First-principles data

Co (space group P63/mmc), in uniaxial strain normal to (10-10), lateral lattice held | GGA-PBEsol (remark: past the first instability in PBEsol) | magnetic moment per 2-atom cell at 15% tensile strain 3.38 μ_B | magnetic moment per 2-atom cell at 18% tensile strain 3.43 μ_B | magnetic moment per 2-atom cell at 21% tensile strain 3.48 μ_B | magnetic moment per 2-atom cell at 24% tensile strain 3.53 μ_B | magnetic moment per 2-atom cell at 27% tensile strain 3.56 μ_B | magnetic moment per 2-atom cell at 30% tensile strain 3.59 μ_B